First-principles data

Q: What does HSE give for an O(i)-W(Hf) pair in monoclinic HfO2 (space group P21/c) (charge +1, spin 1/2, about C1 symmetry, nucleus: O with 3 Hf at 2.03 to 2.17 Å, 2.58 Å from the atom with the most spin) (remark: this charge is never the stable one; the sign means little, as η is near 1)?
A: The quadrupole coupling eQVzz/h of ¹⁷O is 0.95 MHz and the field-gradient asymmetry η is 0.95.